Formula, Case, Method, Remark, Result
Si(110) with all top-layer Si atoms singly H-terminated, "reaction Si-H* + Si2Cl6 → Si-Si(SiCl3)Cl2* + HCl (ligand exchange on a hydrogen-ended surface; SiCl3 = trichlorosilyl), computational cell spanning 1.25 nm^2", HSE06-D3(BJ)//r2SCAN+rVV10, "its k-points omit Γ, so the gap may be too wide", "lowest unoccupied level of the slab (after the step, with any gaseous product gone, relative to vacuum) -3.56 eV"
otherwise clean AlAs(110), "reaction CH3* + H* → CH4(g) (recombinative desorption) at two top atoms that face each other across a trough (Al-CH3 and As-H), 1.36 nm² cell", r2SCAN+rVV10, "its k-points omit Γ, so the gap may be too wide", "lowest unoccupied level of the slab (after the step, with any gaseous product gone, relative to vacuum) -3.96 eV"
Ge(111) with a single hydrogen atom chemisorbed on each first-layer germanium atom, "etch step (*Ge)SiH3 + HCl(g) → *GeH + SiH3Cl(g) (HCl breaking the last Si-Ge back bond), lateral cell size: 1.25 nm²", r2SCAN+rVV10, "its k-points omit Γ, so the gap may be too wide", "lowest unoccupied level of the slab (after the step, with any gaseous product gone, relative to vacuum) -3.20 eV"
−3.0% biaxially strained Si(001)-2×1 with H termination, "neutral N atom on Si's site, computational cell spanning 2.22 nm^2", r2SCAN+rVV10, "includes a rearrangement of the surface; its k-points omit Γ, so the gap may be too wide", "lowest unoccupied level of the slab (with N in the ninth atomic layer, relative to vacuum) -3.97 eV"